DFT results

* single Co adatom on clean GaAs(110): transition-state theory on r2SCAN+rVV10 (remark: this method missed its lab check on barriers; it lies within the top layers, so is no ordinary adatom; assumes that the spin changes freely along the path) rate per path of hopping in the second easiest direction (25 °C) 2.9e-10 s⁻¹, rate per path of hopping in the second easiest direction (100 °C) 8.2e-06 s⁻¹, rate per path of hopping in the second easiest direction (250 °C) 0.98 s⁻¹, rate per path of hopping in the second easiest direction (400 °C) 640 s⁻¹
* isolated Cu_ad on H:Ge(100)-(2×1) (one Ge–H bond per dimer atom): transition-state theory on PBEsol with r2SCAN+rVV10's prefactor (remark: the same calculation in r2SCAN+rVV10 missed its lab check on barriers; a lower route may have been missed; a lower site may have been missed; the adatom is metastable, as it's lower once it enters or rearranges the surface) rate per path of hopping in the second easiest direction (25 °C) 1600 s⁻¹, rate per path of hopping in the second easiest direction (100 °C) 110000 s⁻¹, rate per path of hopping in the second easiest direction (250 °C) 1.3e+07 s⁻¹, rate per path of hopping in the second easiest direction (400 °C) 1.8e+08 s⁻¹
* single Ru adatom on the Ag(110) surface: transition-state theory on PBEsol with r2SCAN+rVV10's prefactor (remark: the same calculation in r2SCAN+rVV10 missed its lab check on barriers; the adatom is metastable, as it's lower once it enters or rearranges the surface) rate per path of hopping in the second easiest direction (25 °C) 8.6e-21 s⁻¹, rate per path of hopping in the second easiest direction (100 °C) 3.2e-14 s⁻¹, rate per path of hopping in the second easiest direction (250 °C) 9.7e-07 s⁻¹, rate per path of hopping in the second easiest direction (400 °C) 0.014 s⁻¹
* lone aluminum adatom on Al(110): transition-state theory on r2SCAN+rVV10 (remark: this method missed its lab check on barriers) rate per path of hopping in the second easiest direction (25 °C) 8.5e-05 s⁻¹, rate per path of hopping in the second easiest direction (100 °C) 0.19 s⁻¹, rate per path of hopping in the second easiest direction (250 °C) 1300 s⁻¹, rate per path of hopping in the second easiest direction (400 °C) 170000 s⁻¹